Calculated properties

At the hybrid DFT (HSE06) level, the (100) surface of CsK2OsO4 (I-4m2) (9.6 Å film) shows an ionization potential (IP) of 4.0 eV.

At the r²SCAN+rVV10 level, a (010)-oriented Mg₃SSe₂ surface (#9) (slab thickness = 6.2 Å) shows an ionization potential (IP) of 6.1 eV.

At the HISS level, a (110) thin film of In₂PSb (roughly 9 angstroms thick) shows an ionization potential (IP) of 5.5 eV.

According to DFT (r2SCAN), a (001)-oriented TlRb₂Br₃ surface (#71) (slab thickness = 7.2 Å) has an ionization potential (IP) of 4.9 eV.